{"compound": "HfTi5In2", "space_group": "Cmmm", "method": "r2SCAN+D3(BJ)-ATM", "E_f [eV/atom]": -0.17}
{"compound": "V6Mn4CoPd", "space_group": "I4/mmm", "method": "DFT (LDA)", "remark": "doubtful: it includes the strain energy of another functional's geometry", "E_f [eV/atom]": -0.19}